At the G0W0@PBEsol level, Mn4Co8AlSi3 (Pm-3m, no. 221) (start: PBEsol) shows a lifetime of electrons at 2 eV by G0W0 from PBEsol of 3.9 fs, an inelastic mean free path of electrons at 2 eV by G0W0 from PBEsol of 1.6 nm, a lifetime of holes at 2 eV by G0W0 from PBEsol of 5.3 fs, an inelastic mean free path of holes at 2 eV by G0W0 from PBEsol of 0.8 nm, an inelastic mean free path of electrons at 5 eV by G0W0 from PBEsol of 1.0 nm and a ratio of majority to minority electrons' paths at 2 eV by G0W0 from PBEsol of 7.0.